Calculated properties

formula & system & method & remark & result \\
\hline
transfer of one chlorine atom from adsorbed MoO(NH3)Cl3 to the Mo/N-terminated β-Mo2N(001) surface to leave adsorbed MoO(NH3)Cl2 & - & r2SCAN+rVV10//rev-vdW-DF2 & this method puts whole depositions too far uphill & Δ_rE for separately adsorbed species 0.11 eV \\
CHCHCHCCHCH* → CHCHCHC* + C2H2* on Ru(10-11) & - & optB88-vdW//rev-vdW-DF2 & not checked against measurements & Δ_rE for separately adsorbed species -0.50 eV \\
dissociation of adsorbed CH2CNHC into adsorbed CH2CNC and H on the Co/Si-terminated CoSi(100) surface & - & rev-vdW-DF2 & not checked against measurements & Δ_rE for separately adsorbed species -0.20 eV \\
amorphous WO3 surface bearing 4.1 OH groups per square nanometer, a model of the native oxide on W metal & reaction RuO4 → RuO4 (which only trades O with the surface, and is left with no bond to it), cell footprint 1.46 nm² & rev-vdW-DF2//r2SCAN+rVV10 & not checked against measurements; a product has no bond to the surface, and might desorb; one patch of a glass that a learned potential made & energy change of reaction from isolated reactants to adsorbed products -0.38 eV \\
otherwise H-terminated Si(001)-(2×1) & reaction SnCl4(g) → SnCl3* + Cl* (dissociative adsorption) at the two atoms of one dimer (bare Si and bare Si), cell cross-section 2.36 nm² parallel to the surface & HSE06-D3(BJ)//r2SCAN+rVV10 with a ωB97M-V cluster correction & not checked against measurements & energy of reaction, from isolated reactants to product -3.55 eV \\
dissociation of adsorbed CH2C(N)NH into adsorbed CH2C(N)N and H on the Ni/Si-terminated NiSi(111) surface & - & RPBE//rev-vdW-DF2 & not checked against measurements & Δ_rE for separately adsorbed species 0.27 eV \\
bond scission in SiH2I* yielding SiHI* + H* on Si-terminated TiSi(210) (axes chosen so that b < c < a) & - & optB88-vdW//rev-vdW-DF2 & not checked against measurements & Δ_rE for separately adsorbed species 0.11 eV \\
AlN(0001), with NH2 on three in four of the top Al atoms and NH3 on the rest & reaction N-H* + HfCpCl3 → N-Hf(C5H5)Cl2* + HCl (HfCpCl3 = trichloro(cyclopentadienyl)hafnium), 1.00 nm² cell & HSE06-D3(BJ)//r2SCAN+rVV10 & not checked against measurements; the adsorbed by-product has given its proton to another atom; the polar slab has an unscreened field & energy change of reaction from isolated reactants to adsorbed products -0.23 eV; gaseous product desorption energy 0.12 eV \\
amorphous SiO2 with 4.1 OH/nm² & reaction O-[C6H15Si]* + MoCl5 → O-MoCl4* + [C6H15Si]Cl at a full inhibitor layer of butyl(dimethylamino)dimethylsilane (bound by SiMe2(nBu)(NMe2) + H* → SiC6H15* + C2H7N; 2.1 per nm²), cell footprint 1.45 nm² & HSE06-D3(BJ)//r2SCAN+rVV10 & not checked against measurements; one patch of a glass that a learned potential made; the separated products may be too high; the slab has a lower form & overall energy change of reaction from isolated reactants to isolated products 0.26 eV \\
Al–N(CH3)2 bond cleavage in Al(N(CH3)2)(Cp)* to give Al(Cp)* and N(CH3)2* on the Al/Sc-terminated (111) surface of Al3Sc & - & rev-vdW-DF2 & this method puts whole depositions too far uphill & Δ_rE for separately adsorbed species 0.28 eV \\
clean Mo(110) & reaction Hf(NMe2)4 → C8H23HfN4* + H* (by C-H scission; Hf(NMe2)4 = tetrakis(dimethylamido)hafnium) at a full inhibitor layer of ethanol (bound by EtOH → C2H5O* + ½ H2; 5.9 per nm²), cell footprint 1.54 nm² & optB88-vdW//r2SCAN+rVV10 & not checked against measurements & energy change of reaction from isolated reactants to adsorbed products 0.24 eV \\
otherwise clean Al0.25Ga0.75N(10-10) surface & reaction CH3* + H* → CH4(g) (recombinative desorption) at two bonded surface atoms (Ga-CH3 and N-H), cell cross-section 1.29 nm² parallel to the surface & HSE06-D3(BJ)//r2SCAN+rVV10 & not checked against measurements; one random arrangement of the alloy & net reaction energy to the desorbed, separated products 1.77 eV; ΔE(ads. products), pre-desorption reaction energy 1.47 eV; ΔE_des of the gaseous product 0.30 eV \\